DFT results

| compound | symmetry | method | mean plasma frequency [eV] |
|---|---|---|---|
| orthorhombic Hf3HgN | Cmcm | r2SCAN+rVV10, from the Fermi surface | 3.69 |
| BaGe4Si2 | Cmcm | r2SCAN+rVV10, from the Fermi surface | 4.65 |
| hexagonal Zr5Sb3 | P63/mcm | r2SCAN, from the Fermi surface | 2.47 |
| hexagonal Zr3Mo3GeP2 | P-62m | r2SCAN, from the Fermi surface | 2.37 |
| Sr2TlN | Cmcm | r2SCAN+rVV10, from the Fermi surface | 2.73 |
| Pt5Al2B | I-42m | r2SCAN, from the Fermi surface | 3.69 |
| B19 AuCd | Pmma | r2SCAN+rVV10, from the Fermi surface | 8.93 |
| tetragonal Mo2MnRh3 | P4/mmm | r2SCAN, from the Fermi surface | 5.45 |
| monoclinic Ho2CuSb4 | C2/m | r2SCAN+rVV10, from the Fermi surface | 4.23 |
| cubic LiPdAl2 | Fm-3m | r2SCAN, from the Fermi surface | 7.30 |
| monoclinic trititanium pentaoxide (Ti3O5) | C2/m | r2SCAN, from the Fermi surface | 2.49 |
| CaScO2 | R-3m | r2SCAN, from the Fermi surface | 5.01 |
| CrB-type YGe | - | r2SCAN, from the Fermi surface | 3.90 |
| AuTh2ON | I-4m2 | r2SCAN, from the Fermi surface | 3.77 |
| hexagonal NdPtSb | P63mc | r2SCAN+rVV10, from the Fermi surface | 2.03 |
| trigonal Pt2B | P-3m1 | r2SCAN+rVV10, from the Fermi surface | 6.99 |
| orthorhombic RhPo3 | Pnma | r2SCAN+D4, from the Fermi surface | 2.84 |
| hexagonal La2Os2I | P63/mmc | r2SCAN+rVV10, from the Fermi surface | 2.19 |
| hexagonal FeNiAs | P-62m | r2SCAN, from the Fermi surface | 2.19 |
| cubic PaOs2 | Fd-3m | r2SCAN, from the Fermi surface | 3.80 |
| antiperovskite Mn3CuN | Pm-3m | r2SCAN, from the Fermi surface | 3.21 |
| cubic NbB12 | Fm-3m | r2SCAN, from the Fermi surface | 6.22 |
| hexagonal NaSrPt2 | P-6m2 | r2SCAN+rVV10, from the Fermi surface | 4.70 |
| Nb3AsTe3 | P63/m | r2SCAN+rVV10, from the Fermi surface | 1.68 |
| tetragonal SrNi2Si2 | I4/mmm | r2SCAN, from the Fermi surface | 5.34 |
| tetragonal Sr2NbO4 | P4/mmm | r2SCAN+rVV10, from the Fermi surface | 3.19 |
| hexagonal Fe3Sn | - | r2SCAN, from the Fermi surface | 5.13 |
| Zr3Tc2Ge3 | Cmcm | r2SCAN, from the Fermi surface | 1.81 |
| hexagonal Y2CI | P63/mmc | PBE, from the Fermi surface | 2.81 |
| KBaBi2O6 | Fm-3m | r2SCAN, from the Fermi surface | 3.93 |
| WAl4 | Cm | r2SCAN, from the Fermi surface | 2.24 |
| orthorhombic Fe3Pt2Al | Cmmm | r2SCAN+rVV10, from the Fermi surface | 5.85 |